{"compound": "reaction Ru(CH2CHCHCH2)(PhEt)* + O* → Ru(cyclo[C(CHCH3)CHCHCHCHCH])(CH2CHCHCH2)* + OH* on Ru(0001) precovered with 7.5 O per nm²", "system": "1.59 nm² cell, PhEt: ethylbenzene", "method": "optB88-vdW//rev-vdW-DF2", "remark": "the same calculation in rev-vdW-DF2 missed its lab check on clean surfaces' barriers; an adsorbate's ring lies on the surface, and has nearly left its metal; an adsorbed state may be short-lived; the barrier may be far too high, as the path may not begin at the reactant's lowest pose; the barrier may be too low, as DFT didn't follow the whole path", "transition-state energy relative to the separately adsorbed reactants [eV]": 1.22}
{"compound": "the reaction acac* + HCOOH* → Hacac* + HCOO* on Rh(100)", "system": "Hacac: acetylacetone (enol), acac: acetylacetonate", "method": "RPBE//rev-vdW-DF2", "remark": "a lower minimum lies just before the saddle", "transition-state energy relative to the separately adsorbed reactants [eV]": 0.02}
{"compound": "CCHCHCHCC* + O* → CCCHCHCC* + OH* on Ir(100)", "method": "r²SCAN+rVV10//rev-vdW-DF2", "remark": "the same calculation in rev-vdW-DF2 missed its lab check", "transition-state energy relative to the separately adsorbed reactants [eV]": 1.78}